Simulation summary

bare TiN(100), surface Ti atom (bonded to H and 5 N; 0.1 Å below the adsorbate-free surface's top heavy atom) beside reacted SiH3Cl (split into SiH3 (on N and Ti) and Cl (on Ti)), coverage 0.86 per nm² / PBEsol ΔSCF on r2SCAN+rVV10 geometries (remark: its lab check passed, but had no case like this; its calibration, in a metal, may not carry over; other products may be lower) / Ti 2p3/2 core-level binding energy (CLBE, Fermi-level reference, aligned to one measured peak): 454.69 eV
clean (001) face of TiSi2 in the C54 structure, surface Ti atom (bonded to 8 Si, and to P of the adsorbate; 0.1 Å below the adsorbate-free surface's top heavy atom) beside intact adsorbed PCl3, areal coverage of 0.64 per square nanometer / PBEsol ΔSCF on r2SCAN+rVV10 geometries (remark: its lab check passed, but had no case like this; the thin slab distorts; the surface is metastable, as it has a lower form; its calibration, in a metal, may not carry over; at best metastable, as a reacted form is lower) / Ti 2p3/2 core-level binding energy (CLBE, Fermi-level reference, aligned to one measured peak): 453.43 eV
fluorinated anatase TiO2(101), with 5.2 terminal F and 5.2 bridging F per nm², surface Ti atom (bonded to 2 F and 4 O, and to O of the adsorbate; 1.5 Å below the adsorbate-free surface's top heavy atom) beside intact adsorbed acetic acid, coverage 0.86 per nm² / r2SCAN ΔSCF on r2SCAN+rVV10 geometries (remark: its lab check passed, but had no case like this; its calibration, in a metal, may not carry over; functionals disagree widely; less sure for a transition metal in a compound) / Ti 2p3/2 binding energy (referenced to the vacuum level of the adsorbate-free surface, calibrated to one measured line): 465.93 eV